First-principles data

| formula | symmetry | functional | result |
|---|---|---|---|
| TaBO4 | I41/amd | r²SCAN shifted to the HSE06 gap | optical absorption edge at 1 μm⁻¹ (direct transitions only) 5.43 eV; calculated absorption edge offset above E_g 0.18 eV; optical absorption edge at 10 μm⁻¹ (direct transitions only) 5.75 eV; coefficient of direct absorption for 589 nm light 0.00 per μm; ideal solar cell efficiency for a 0.5 μm thick absorber with direct absorption only 0.0 % |
| BiSnRh | F-43m, No. 216 | r²SCAN | density of states at the Fermi energy 0.58 per eV per atom |
| GaZnZrMg | Pmmm, No. 47 | r²SCAN | ρ × λ (worst axis) 19.8 ×10⁻¹⁶ Ω m² |
| Ni4CoTa | F-43m, No. 216 | r²SCAN | real part of the dielectric function at 633 nm -6.2; imaginary relative permittivity (2nk) at 633 nm 22 |